- (1 1 0)-oriented intermetallic ZrPdNiSn surface (F-43m, cubic), t<sub>film</sub> = 9.1 Å: DFT-PBEsol DOS within ~0.2 eV of E<sub>F</sub> 0.716 states/eV per atom
- HfTaS2Se2 (Cm), nanosheet, 1-layer-thick film: rVV10 DOS within ~0.2 eV of E<sub>F</sub> 0.427 states/eV per atom
- (1 1 0)-oriented intermetallic SrTl surface (Pm-3m, cubic), t<sub>film</sub> = 17.0 Å: DFT-HSE06 DOS within ~0.2 eV of E<sub>F</sub> 0.585 states/eV per atom
- ordered RuGe<sub>0.2</sub>Si<sub>0.8</sub> (P4/mmm, tetragonal): DFT-PBEsol DOS within ~0.2 eV of E<sub>F</sub> 0.100 states/eV per atom, arithmetic mean of the Voigt and Reuss shear moduli 112.5 GPa, polycrystalline Young's modulus (Hill) 296.2 GPa, stiffness matrix element C11 509.8 GPa, stiffness matrix element C12 151.1 GPa, stiffness matrix element C13 151.2 GPa